First-principles data

| Crystal | Symmetry | System | Theory | Result |
|---|---|---|---|---|
| Sc6GaTe5 | C2/m | - | r²SCAN+rVV10 | unscreened intraband plasma energy 3.39 eV; lowest principal unscreened plasma frequency 3.20 eV; lowest volume plasmon energy E_p 16.53 eV; fraction of incident sunlight absorbed by an opaque specimen 61 %; visible light transmission (VLT) through a 10 nm film 48 %; width of the energy range where the principal components of Re ε differ in sign 0.00 eV |
| Ca2YZrAs4 | P2/m | - | r2SCAN | dip position in the reflection spectrum 400 nm; R at the reflectance dip 23 % |
| ThRu2Si2 | I4/mmm | - | r2SCAN | imaginary dielectric function ε_2 (interband only) at 0.5 eV 24; imaginary dielectric function ε_2 (interband only) at 0.75 eV 19; imaginary dielectric function ε_2 (interband only) at 1 eV 14; imaginary dielectric function ε_2 (interband only) at 1.25 eV 12; imaginary dielectric function ε_2 (interband only) at 1.5 eV 12; imaginary dielectric function ε_2 (interband only) at 2 eV 16 |
| La3Ni4Zn4 | Immm | - | r2SCAN | atomic volume 18.4 Å³ per atom |
| BeIBr | Ima2 | - | r²SCAN + spin-orbit coupling | valence-band spin splitting 6 meV; linear spin-splitting coefficient for holes 0.21 eV Å; magnitude of the conduction-band spin splitting 1 meV |
| BaRhPtIn2 | P4/nmm | - | r2SCAN | average Bader volume per Ba atom 25.9 Å3; average Bader volume per Rh atom 23.2 Å3; average Bader volume per Pt atom 29.7 Å3; average Bader volume per In atom 20.6 Å3 |
| skutterudite NiSb3 | - | - | r2SCAN | closest Ni–Sb contact distance 2.57 Å |
| Sr2SnF8 | Cm | - | HSE06 | calculated VBM–CBM gap 6.70 eV |
| monoclinic Li2V2(PO4)3 | - | - | r²SCAN+U | magnetic moment per atom 0.16 μB per atom |
| La4Au3Zn | Pmm2 | - | r2SCAN | formation enthalpy -0.74 eV/atom |
| Cr2SnTe4 | Fd-3m | - | r²SCAN+rVV10 | closest Cr–Te contact distance 2.78 Å; closest Sn–Te contact distance 2.92 Å |
| CaPt4In6 | I-42m | - | r2SCAN | occupation n_5d per Pt atom 9.0; DOS-weighted average of E − E_F over occupied Pt 5d states -3.33 eV; occupation n_5s per In atom 1.2; DOS-weighted average of E − E_F over occupied In 5s states -5.51 eV; occupation n_5p per In atom 2.0; DOS-weighted average of E − E_F over occupied In 5p states -3.11 eV |
| Ba2NiPo3O12 | R-3m | - | r2SCAN | average Bader volume per Ba atom 29.3 Å3; average Bader volume per Ni atom 7.3 Å3; average Bader volume per Po atom 12.8 Å3; average Bader volume per O atom 15.2 Å3 |
| RaTlBi | P3m1 | - | r²SCAN shifted to the HSE06 gap + spin-orbit coupling | refractive index in the long-wavelength limit 5.64; clamped-ion dielectric permittivity ε(∞) 31.8; n(589 nm) 3.57; Δn (long-wavelength limit) 2.197; Δn at 589 nm 0.009; direct-transition absorption onset at α = 1 × 10⁴ cm⁻¹ 0.36 eV |
| KEu(SO4)2 | P-1 | - | r2SCAN | average Bader volume per K atom 19.8 Å3; average Bader volume per Eu atom 15.0 Å3; average Bader volume per S atom 3.4 Å3; average Bader volume per O atom 15.4 Å3 |
| Ca2Cr3O8 | P-1 | - | r²SCAN+U shifted to the HSE06 gap | refractive index at 589 nm at 19° to the c axis 2.17; index of refraction at 29° to the a-axis for a wavelength of 589 nm 2.55; refractive index at 589 nm in a direction 37° from the b axis 3.17 |
| CsPd2F5 | Imma | - | r2SCAN | VB1–VB2 splitting in the spin channel of the VBM 0.54 eV |
| TaO2 | P21/c | - | r²SCAN + spin-orbit coupling | valence-band spin splitting 0.00 meV; linear spin-splitting coefficient for holes 0.00 eV Å; magnitude of the conduction-band spin splitting 0.00 meV; SOC-induced spin-splitting parameter α (conduction band) 0.00 eV Å |
| Ge5Si11 | Cm | - | r2SCAN | bulk modulus B_0 89 GPa |
| ZrPd6Au | P4/mmm | - | r2SCAN | first-neighbor distance r(Pd–Pd) 2.79 Å; closest Pd–Au contact distance 2.81 Å; closest Zr–Pd contact distance 2.81 Å |
| BiNiNpO6 | P-31c | - | r²SCAN+U | max. atomic-sphere spin moment m_s 1.67 μ_B |
| Cu3SF2 | Imm2 | - | r2SCAN | Cu-3d N(E_F) per eV per Cu atom 0.38; S-3p N(E_F) per eV per S atom 0.50; F-2p N(E_F) per eV per F atom 0.086 |
| Cs2TlCuBr4 | Cmcm | - | r²SCAN+rVV10 | atomic volume 45.8 Å³ per atom |
| K2PbBe2F8 | R-3m | - | r²SCAN shifted to the HSE06 gap | refractive index at 589 nm (E ⊥ c) 1.54; index of refraction for c-polarized light (589 nm) 1.55 |
| GaSnON | Pca21 | 119Sn Mössbauer spectrum | r²SCAN+rVV10 | Sn IS vs. CaSnO3 or SnO2 2.74 mm/s; ΔE_Q(Sn) 2.35 mm/s; principal EFG component V_zz at the Sn site -27.9 ×10²¹ V/m²; EFG asymmetry parameter η at the Sn site 0.28 |
| CsRb2Cu2Cl6 | C2/m | - | r²SCAN+U+rVV10 | atomic volume 31.8 Å³ per atom |
| SrHfP2 | R3m | - | r2SCAN | occupation n_5d per Hf atom 2.7; occupation n_3p per P atom 4.3; DOS-weighted average of E − E_F over occupied P 3p states -2.48 eV |
| Cs3AuSe2 | R-3c | - | r²SCAN+rVV10 | bulk modulus B_0 17 GPa |
| Sc5CoRh4 | P4/mmm | - | r2SCAN | slope of ln(magnetic moment) vs. ln(volume) 2.23; bulk modulus 139 GPa |
| In2PaBr4Cl2 | C2/m | - | r²SCAN+rVV10 | occupation n_4p per Br atom 5.2; occupied Br 4p band center relative to the valence band maximum -3.63 eV; occupation n_3p per Cl atom 5.3; occupied Cl 3p band center relative to the valence band maximum -4.08 eV |
| KCoScCl6 | C2 | - | r²SCAN+U+rVV10 | mean atoms-in-molecules (AIM) charge on K 0.88 e; mean atoms-in-molecules (AIM) charge on Co 1.29 e; mean atoms-in-molecules (AIM) charge on Sc 2.03 e; mean atoms-in-molecules (AIM) charge on Cl -0.70 e |
| Sr2InGa3 | Cm | - | r2SCAN | optical dielectric constant (real part, 633 nm) 10; ε_2 at 633 nm 28 |